DFT results

crystal; case; theory; remark; result
GaBr3 on clean Cu(111); coverage 1.14 per nm², intact; rev-vdW-DF2; at best metastable, as a reacted form is lower in r2SCAN+rVV10; min. d(Ga–Cu), adsorbate Ga to surface Cu 2.51 Å
AlCl3 adsorbed on H-terminated 4H-SiC(000-1), with one H on each top C atom; coverage 1.02 per nm², intact; RPBE-D3//r2SCAN+rVV10; not checked against measurements; E_ads (vs. ½ Al2Cl6) 0.04 eV
α-cristobalite SiO2(101) with 4.9 single silanols per nm²; "reaction O-Hf(NEtMe)3* + H2O → O-Hf(NEtMe)2(OH)* + HNEtMe (co-reactant's ligand exchange; following O-H* + Hf(NEtMe)4 → O-Hf(NEtMe)3* + HNEtMe; the grafted Hf is bonded to one O and one OH of the surface), 1.63 nm² cell"; rev-vdW-DF2//r2SCAN+rVV10; not checked against measurements; "pre-reaction adsorption energy, negative when bound -0.65 eV; reaction energy after desorption of the gaseous product, relative to the separated reactants -0.60 eV"
subsurface nitrogen occupying an interstitial position in Si-terminated C54-type TiSi2(111); axes a < b < c, 1.5 N atoms/nm², most stable site up to 2.15 Å deep; BEEF-vdW on rescaled rev-vdW-DF2 geometries; "the same calculation in rev-vdW-DF2 missed its lab check on pure metals; the clean surface is partly reconstructed"; "E_abs = E(host + N) − E(host) − [E(NH3, gas) − 3/2 E(H2, gas)] 0.52 eV; E_rel with respect to N_ads 0.78 eV"
nitrogen vacancy near the Si3N4/Si(001) interface; 2.1 Å into the amorphous Si3N4 from interface 1, total charge +1, reaction: among the atoms of the N vacancy + H2, a step that breaks Si-Si and H-H and forms Si-H and Si-H; r2SCAN + transition-state theory with a kT/h prefactor; "one path at one site in one model; a more direct path may be much lower; not checked against measurements"; "log10(kf/s⁻¹) with zero-point energy correction at 125 °C -2.6; log10(kf/s⁻¹) with zero-point energy correction at 400 °C 4.0; log10 of the ZPE-corrected reverse rate constant in s⁻¹ at 125 °C -15.2; log10 of the ZPE-corrected reverse rate constant in s⁻¹ at 400 °C -3.5"
oxygen adatom on the clean NiAl (110) surface; coverage 1.08 per nm²; rev-vdW-DF2; the same calculation in r2SCAN+rVV10 missed its lab check; "E_slab+ads − E_slab − E_ads,free -6.30 eV; E_ads (vs. ½ O2) -3.22 eV"
bare RuAl(110); Al atom (bonded to 3 Cl, and to 2 Ru and Al of the surface) of intact adsorbed AlCl3, coverage 1.00 per nm²; r2SCAN on r2SCAN+rVV10 geometries; at best metastable, as a reacted form is lower; "ground-state q_Bader(Al) 2.12 e; Al Bader charge (core-hole state, incl. hole charge) 1.58 e; core-hole-induced increase in the adsorbate's Bader electron count (overestimates CT) 1.26"
the first intermediate in the aqueous cleavage of the Si-O bond of Si(OPO(OH)2)(OSiH3)2-OSiH3 (a cluster model of SiO2) by water (helped by H3PO4); "3 further explicit waters, etchant at 1 mol/L, associative path; at this point: adduct"; ωB97M-V/SMD//B3LYP-D4; -; "Wiberg bond order (WBO) of the silicon–oxygen bond to the leaving group 0.72; intrinsic atomic orbital (IAO) charge on the Si center 1.88 e; IAO charge q(O) of the leaving atom -1.01 e"